DFT results

- orthorhombic Cd2HgS2Te (space group Imm2), +3% (010) biaxial strain, out-of-plane dimension fixed: hybrid DFT (HSE06) lowest optical-branch frequency at the BZ center (negative for an imaginary mode) 34.94 1/cm